ZrNI (Pmmn); PBE; calculated density 4.68 g/cm3; decomposition energy ΔE<sub>d</sub> (compound minus competing phases) -135 meV/atom; cohesive energy per atom 5.69 eV per atom; vs observed: density = 5.31 g/cm³ (FeOCl type, X-ray density, X-ray powder diffraction)
orthorhombic Rb<sub>2</sub>CrSiTe<sub>4</sub> (I222); r2SCAN; calculated density 4.49 g/cm3; cohesive energy per atom 2.99 eV per atom
monoclinic Sr<sub>2</sub>CrCl<sub>6</sub> (C2/m); r²SCAN+rVV10; calculated density 3.06 g/cm3; decomposition energy ΔE<sub>d</sub> (compound minus competing phases) 33 meV/atom; cohesive energy per atom 4.12 eV per atom
Cu2ZnTiS4 (I-4, #82); r2SCAN; calculated density 3.71 g/cm3; decomposition energy ΔE<sub>d</sub> (compound minus competing phases) 121 meV/atom; cohesive energy per atom 4.04 eV per atom
hexagonal SrAgBi (P6<sub>3</sub>mc); r2SCAN; calculated density 7.41 g/cm3; cohesive energy per atom 3.04 eV per atom; N(E<sub>F</sub>) 0.01 per eV per atom
wurtz-stannite Li<sub>2</sub>CdSiS<sub>4</sub>; r²SCAN+rVV10; calculated density 2.88 g/cm3; decomposition energy ΔE<sub>d</sub> (compound minus competing phases) -30 meV/atom; cohesive energy per atom 3.85 eV per atom; vs observed: density = 2.88 g/cm³ (orthorhombic, X-ray density)
rhombohedral Ba<sub>2</sub>PbSbO<sub>6</sub> (R-3); r2SCAN; calculated density 7.50 g/cm3; decomposition energy ΔE<sub>d</sub> (compound minus competing phases) -2 meV/atom; cohesive energy per atom 4.82 eV per atom; N(E<sub>F</sub>) 0.12 per eV per atom
trigonal ThSnI<sub>6</sub> (P-31c); r²SCAN+rVV10; calculated density 5.15 g/cm3; decomposition energy ΔE<sub>d</sub> (compound minus competing phases) 1 meV/atom; cohesive energy per atom 3.39 eV per atom
trigonal Li<sub>4</sub>FeNiSi<sub>6</sub> (P-3m1), NSP calculation; r2SCAN; calculated density 3.26 g/cm3; cohesive energy per atom 3.89 eV per atom; N(E<sub>F</sub>) 0.382 per eV per atom
monoclinic Mn<sub>2</sub>CrF<sub>6</sub> (C2/m); r²SCAN+U; calculated density 3.98 g/cm3; decomposition energy ΔE<sub>d</sub> (compound minus competing phases) 59 meV/atom
cubic LiPd<sub>3</sub> (Pm-3m); r2SCAN; calculated density 9.52 g/cm3; decomposition energy ΔE<sub>d</sub> (compound minus competing phases) 38 meV/atom; cohesive energy per atom 3.72 eV per atom; N(E<sub>F</sub>) 1.06 per eV per atom
Tl3BaBr5 (P212121); r²SCAN+rVV10; calculated density 6.31 g/cm3; decomposition energy ΔE<sub>d</sub> (compound minus competing phases) 10 meV/atom; cohesive energy per atom 3.33 eV per atom